PET-OMat-S (machine-learned potential) predicts that MnNiP (space group P-62m, hexagonal) has a ΔEf of -0.58 eV per atom. PBEsol gives BaAl2ZrO6 (space group Imm2, orthorhombic) a CBM effective mass of 1.50 m_0. PBE predicts that YSc2InN4 (space group P4mm) (at 2.5 GPa) has a CBM effective mass of 0.27 m_0. PET-OMAD-S (machine-learned potential) predicts that ZrHf2Nb2N5 (space group R3m, rhombohedral) has a bulk elastic modulus of 263 GPa. PET-OMAD-S+D3(BJ) (machine-learned potential) predicts that HfSSe (space group P3m1, trigonal) (ε_[11-20] = -1%, uniaxial) has a minimum optical phonon frequency ω_min at the Γ point (imaginary modes negative) of 113.0 cm-1. MACE-MPA-0+D3(BJ) (machine-learned potential) gives Sc3AlN4 (space group Cmmm, orthorhombic) a ΔEf of -1.87 eV per atom. PBE+D3(BJ) predicts that Mo2Se3Te (space group P3m1, trigonal) (-1.5% biaxial strain parallel to (0001)) has a lattice constant a of 3.281 Å, a c-axis lattice parameter of 13.05 Å, a mass per unit volume of 7.593 g/cm3, a mean distance to the closest neighbouring atom of 2.552 Å, a shortest center-to-vertex distance in the Mo coordination polyhedron of 2.516 Å and a largest Mo–ligand distance in the first coordination shell of 2.698 Å. PBEsol predicts that YAgOTe (space group P3m1) has an electronic DOS in a window of about ±0.2 eV centered on the Fermi energy of 0.298 states/eV per atom and an average Fermi velocity of 3.106 10⁵ m/s. CHGNet 0.3.0 (machine-learned potential) predicts that Mn3SO6 (space group R-3, rhombohedral) (remark: not the ground state) has a Voigt–Reuss–Hill shear modulus of 43.40 GPa, a polycrystalline Young's modulus (Hill) of 121.7 GPa, a second-order elastic constant C11 of 279.5 GPa, a second-order elastic constant C12 of 189.5 GPa, a second-order elastic constant C13 of 173.1 GPa and a second-order elastic constant C33 of 247.9 GPa. PBEsol predicts that NiCu3Al3 (space group Cm, monoclinic) (ε_[010] = -2.25%, uniaxial) has a lattice constant a of 8.738 Å, a cell length b of 3.029 Å, a c-axis lattice parameter of 6.556 Å, a mass per unit volume of 6.331 g/cm3, a mean distance to the closest neighbouring atom of 2.478 Å and a shortest center-to-vertex distance in the Ni coordination polyhedron of 2.456 Å. PBE+D3(BJ) predicts that Sc2PCl2Br (space group P2/m, monoclinic) (remark: doubtful) has a directionally averaged hole effective mass (harmonic mean) of 2.558 m_0. PBEsol predicts that YSc3Sb4 (space group R-3m, rhombohedral) has a ΔEf of -1.03 eV per atom.